[RPBE ΔSCF on r2SCAN+rVV10 geometries] Cu(111) (clean surface), Ge atom (in GeH3; bonded to 3 H, and to 3 Cu of the surface) of reacted GeH4 (split into GeH3 (on Cu) and H (on Cu)), θ = 1.14 nm⁻² (remark: not checked against measurements; a 3p hole stands in for the 3d one; other products may be lower): Ge 3d5/2 CLS relative to Ge coordinated to 4 H in an isolated GeH4 molecule, with the pre-adsorption surface work function added = -2.85 eV